Computed values

Compound, System, Theory, Remark, Result
free-standing (111) slab of cubic (Fm-3m) ZrO₂ with 5 cation layers, after adsorption of 4 H₂O per 45 Å² on each of the two surfaces, PBEsol on r2SCAN+rVV10 geometries, "not checked against measurements; the film left that phase as it relaxed, and what it became depends on the search; sensitive to the arrangement of H", magnitude of the difference between its faces' vacuum levels 0.00 eV
a free-standing (100) film of 6 cation layers cut from β (C2/m) Ga2O3, "indexed on a 12.2 × 3.0 × 5.8 Å cell, 2×1 cell, with 2 NH3 taken up on each face per 35 Å² cell", LDA on r2SCAN+rVV10 geometries, not checked against measurements; some molecules are loosely bound and turn easily; sensitive to the arrangement of H, magnitude of the difference between its faces' vacuum levels 0.00 eV
a free-standing (100) film of 6 cation layers cut from polar orthorhombic (Pca21) HfO2, "polar axis c, with 2 HF taken up on each face per 25 Å² cell", r2SCAN+rVV10, not checked against measurements; sensitive to the arrangement of H, "magnitude of the difference between its faces' vacuum levels 0.00 eV; change in ionisation energy from the bare film (from the bulk band edge, mean of both faces) -0.45 eV"
a free-standing (111) film of 2 cation layers cut from monoclinic (P21/c) Hf0.5Zr0.5O2, "Hf and Zr in alternate planes, with 4 H2O taken up on each face per 49 Å² cell", LDA on r2SCAN+rVV10 geometries, not checked against measurements; sensitive to the arrangement of H, magnitude of the difference between its faces' vacuum levels 0.16 eV
freestanding AlN thin film with (101̄0) orientation and 6 cation layers derived from the wurtzite structure (P63mc), "2×1 in-plane cell, uptake of 1 NH₃ per face per 31 Å²", r2SCAN+rVV10, not checked against measurements; sensitive to the arrangement of H, "magnitude of the difference between its faces' vacuum levels 0.00 eV; change in ionisation energy from the bare film (from the bulk band edge, mean of both faces) -1.74 eV"
freestanding rutile-type TiO₂ (P42/mnm) nanosheet with (110) faces and a thickness of 4 cation layers, "2×1 in-plane cell, uptake of 2 H₂O per face per 38 Å²", r2SCAN on r2SCAN+rVV10 geometries, not checked against measurements; sensitive to the arrangement of H, magnitude of the difference between its faces' vacuum levels 0.00 eV
freestanding ZnO thin film with (101̄0) orientation and 6 cation layers derived from the wurtzite structure (P63mc), "2×1 in-plane cell, uptake of 5 H₂O per face per 34 Å²", PBEsol on r2SCAN+rVV10 geometries, not checked against measurements; some molecules are loosely bound and turn easily; sensitive to the arrangement of H, magnitude of the difference between its faces' vacuum levels 0.01 eV
"6-cation-layer CeO₂(100) slab (fluorite, Fm-3m) in vacuum", after adsorption of 1 NH₃ per 29 Å² on each of the two surfaces, r2SCAN on r2SCAN+rVV10 geometries, not checked against measurements; sensitive to the arrangement of H, magnitude of the difference between its faces' vacuum levels 0.00 eV
freestanding rutile-type SnO₂ (P42/mnm) nanosheet with (110) faces and a thickness of 4 cation layers, "2 by 1 cell, top and bottom faces each with 2 × (O removed, NH put in its place) per 43 Å² cell", LDA on r2SCAN+rVV10 geometries, not checked against measurements; sensitive to the arrangement of H, magnitude of the difference between its faces' vacuum levels 0.00 eV
"unsupported 6-cation-layer slab model of the (112̄0) surface of α-Al₂O₃ (corundum, R3̄c)", "top and bottom surfaces each with 2 O swapped for as many NH per 36 Å², Miller indices of the 4.8 × 4.8 × 13.0 Å cell", r2SCAN on r2SCAN+rVV10 geometries, not checked against measurements; sensitive to the arrangement of H, magnitude of the difference between its faces' vacuum levels 0.00 eV